Simulation summary

rev-vdW-DF2 predicts that the reaction NH3* + Br* → NH2* + HBr* on W(110) (remark: a lower path, on which other bonds change too, may exist) has a TS N···H distance (bond cleavage) of 1.83 Å, a length of the forming H-Br bond in the transition state of 1.58 Å, a magnitude of the TS imaginary frequency with the slab atoms held fixed of 170 cm-1, a q_ads(TS), net Bader charge of -0.55 e and a ΔZPE‡ (forward) of -0.20 eV. harmonic transition-state theory on optB88-vdW//rev-vdW-DF2 predicts that Si2H6* → SiH3SiH2* + H* on Cl-precovered, Si-terminated tetragonal MoSi2(112) (4.8 Cl/nm²) (1.24 nm² cell) (remark: the same calculation in rev-vdW-DF2 missed its lab check on clean surfaces' barriers; the surface itself rearranges; the layer rearranges into a higher form than its reference, and a lower one may exist; only an estimate, as no saddle converged) has a base-10 logarithm of the forward reaction rate constant in s⁻¹ at 200 °C of 7.2, a base-10 logarithm of the forward reaction rate constant in s⁻¹ at 300 °C of 8.0, a base-10 logarithm of the forward reaction rate constant in s⁻¹ at 400 °C of 8.5 and a log10(k_rev/s⁻¹) at 300 °C, per site at unit coverages of 5.0. optB88-vdW//rev-vdW-DF2 predicts that the reaction Rh(cod)* + O* → Rh(cyclo[CH2CH2CHCHCH2CHCHCH])* + OH* on Rh(100) (cod: 1,5-cyclooctadiene) (remark: the same calculation in rev-vdW-DF2 missed its lab check) has a ΔE‡ from the separately adsorbed reactants of 1.11 eV. LAK + Landauer transport gives Ti substituting for Al at the Σ5 (310)[001] symmetric tilt grain boundary in θ-CuAl2 (1.1 solute atoms per nm²) (remark: the same calculation in r2SCAN missed its lab check on pure metals' clean boundaries; may include another fault beside the boundary; may not be converged) an additional specific resistance due to the solute of 0.136 fΩ m², an area-normalized resistance of 0.660 fΩ m², a R̄ of 37.5 % and a Landauer conductance per unit cross-sectional area of 0.5687 ×10¹⁵ S/m².